[r2SCAN+rVV10] CoTeSeCl2 (space group Cm): largest atomic moment = 1.13 μB, magnetisation = 0.05 T, lead of parallel spins over the best other order = 67 meV per magnetic atom
[r2SCAN+rVV10] La3I (space group P-6m2, no. 187) (remark: the magnetic order is undecided): largest atomic moment = 0.38 μB, magnetisation = 0.14 T, size of the spin polarisation at Fermi level = 9 %, lead of parallel spins over the best other order = 0.0 meV per magnetic atom